formula  symmetry  method  calculated band gap [eV]
trigonal CoTi₂Cu₂  P3̄m1  DFT (PBEsol)  0.00